{"formula": "CdSnPAs", "sg": "Cc", "xc": "PBEsol", "bulk modulus B [GPa]": 59}
{"formula": "CaMg3Rh4N4", "sg": "I4/mmm", "xc": "PBEsol", "bulk modulus B [GPa]": 142}
{"formula": "RuAg3", "sg": "P-6m2", "xc": "SevenNet-0 (machine-learned potential)", "bulk modulus B [GPa]": 103}
{"formula": "ScAl3Ir4", "sg": "Im-3m", "xc": "PBEsol", "bulk modulus B [GPa]": 229}
{"formula": "ZnSiN2", "sg": "I-42d", "xc": "PET-MAD-S 1.6 (machine-learned potential)", "bulk modulus B [GPa]": 205}
{"formula": "Rb4SiCN4", "sg": "C2/m", "xc": "PBEsol", "bulk modulus B [GPa]": 26}
{"formula": "Zn2Hg2STe3", "sg": "R3m", "xc": "Stillinger-Weber (force field)", "bulk modulus B [GPa]": 51}
{"formula": "LaAu2Zn2B", "sg": "P4/mmm", "xc": "PBEsol", "bulk modulus B [GPa]": 116}